compound & space group & case & method & remark & result \\
\hline
Ba$_{2}$SrMg & P4mm, no. 99 & - & PBEsol & without LO-TO splitting & highest Γ-point phonon frequency 163 cm⁻¹ \\
Y$_{6}$SiS$_{5}$ & C2/m, no. 12 & - & WC & - & DOS near E$_{F}$ (about ±0.4 eV) 0.380 states/eV per atom \\
RuNi$_{3}$Cu$_{2}$ & P3m1, no. 156 & - & HISS & - & magnetic moment 0.65 μB/atom \\
MgGaAs (0 0 1) surface & C2, no. 5 & film 7.5 angstroms in thickness & r2SCAN+D3(BJ)-ATM & - & DOS near E$_{F}$ (about ±0.2 eV) 0.050 states/eV per atom \\